Formula & Space group & Case & Method & Remark & Result \\
\hline
Hf2TiTe6 & P-3m1 & - & r2SCAN+D3(BJ) & - & computed energy gap 0.00 eV \\
Ag2CdSnS2Se2 & Fmm2 & - & r2SCAN-L & - & mean atomic volume 26.6 Å3/atom \\
thortveitite-type scandium pyrogermanate & C2/m, #12 & -0.75% biaxial strain in the (100) plane & HSE06 & without LO-TO splitting & highest phonon wavenumber at q = 0 (without LO–TO splitting) 1044 cm^-1 \\
Sr$_2$MgCd$_3$In$_2$Sn$_2$ & C2, #5 & - & r2SCAN & - & mean atomic volume 27.7 Å3/atom \\
SrZnInSi2 & Imm2 & - & N12 & - & mean atomic volume 20.4 Å3/atom \\
NaHS & P21/m & - & HSE06 & - & lowest ω$_{opt}$(Γ) (< 0 if imaginary) 81.32 cm^-1 \\
FrRuF6 & R-3m & - & HSE03 & - & compression modulus 11 GPa \\
SrAg$_2$S$_2$ & I4$_1$/amd, #141 & +2% uniaxial strain along [110], other dimensions held & r2SCAN & - & lowest ω$_{opt}$(Γ) (< 0 if imaginary) 15.24 cm^-1 \\
PbLaZnNbO$_6$ & R3, #146 & - & PBEsol & doubtful & conduction-band effective mass 1.39 m_0 \\
TiZnGa$_2$ & C2/m, #12 & - & r2SCAN & - & lattice constant a 5.557 Å; lattice parameter b 5.558 Å; cell length c 3.845 Å; mass density 7.067 g/cm³; average distance from each atom to its closest neighbor 2.748 Å; mean Zn–neighbor distance (12 nearest neighbors) 2.759 Å \\
AgCu$_2$SbTe$_4$ & I$\bar{4}$2m, #121 & at 2 GPa & r2SCAN+SOC & - & computed energy gap 0.00 eV \\
CsCl-type ammonium chloride & P$\bar{4}$3m, #215 & - & DD-r2SCANH & - & computed energy gap 8.47 eV \\